At the DD-PBE0 on HSE06 geometries level, a complex of a Ga-site vacancy and H in an interstitial position in GaN (charge -1, spin 1/2, about C1 symmetry, nucleus: Ga with 4 N at 1.93 to 1.96 Å, 1.93 Å from the atom with the most spin) (remark: the isotropic part lacks core polarization) shows an isotropic ⁶⁹Ga hyperfine coupling a of -94.8 MHz and an axial ⁶⁹Ga hyperfine coupling b (A∥ = a + 2b) of 0.88 MHz.